trigonal CrTiHfN₃ (space group P3m1) by PW91 (remark: doubtful: it includes the strain energy of another functional's geometry) => E_f -1.27 eV/atom
monoclinic ZrPtS₂Te₂ (space group Cm) by GGA-PBE => E_f -0.81 eV/atom
orthorhombic ordered CdS₀.₂Se₀.₄Te₀.₄ (space group Imm2) by revPBE => E_f -0.40 eV/atom
tetragonal Ca₃Cu₂O₄Cl₂ (space group I4/mmm) by DFT-LDA => E_f -2.40 eV/atom
CuCrAsBr (space group R3m) by GGA-PBE => E_f -0.01 eV/atom
tetragonal Pb₂MnCdO₄ (space group P4/mmm) by LAK (remark: doubtful: it includes the strain energy of another functional's geometry) => E_f -1.36 eV/atom
tetragonal ordered Hf₀.₅Zr₀.₅Sn₀.₅Ge₀.₅O₄ (space group I-4) by GGA-PBE (remark: doubtful: it includes the strain energy of another functional's geometry) => E_f -2.47 eV/atom
rhombohedral CaTiO₂F₂ (space group R3m) by SevenNet-0 (machine-learned potential) => E_f -3.24 eV/atom